DFT results

Sc<sub>5</sub>GeS<sub>5</sub> (space group C2/m) | DFT (LDA) (remark: doubtful: it includes the strain energy of another functional's geometry) | E<sub>form</sub> -1.97 eV atom⁻¹